Computed values

harmonic transition-state theory on optB88-vdW//rev-vdW-DF2 run on reaction Ru(EtCp)(dmpd)* → Ru(cyclo[C(CH2CH3)CCHCHCH])(dmpd)* + H* on Ru(10-15) precovered with 5.9 CO per nm², 1.69 nm² cell, dmpd: 2,4-dimethylpentadienyl (remark: the same calculation in rev-vdW-DF2 missed its lab check on clean surfaces' barriers; the barrier may be too high, as the path starts above the reactants' lowest state; any barrier to entering the layer is left out; may be too fast, as any rise to the separated fragments isn't counted) finished: log10 γ (reaction probability per gas-phase collision with the surface, no blocking by the layer, 300 °C) = 0.0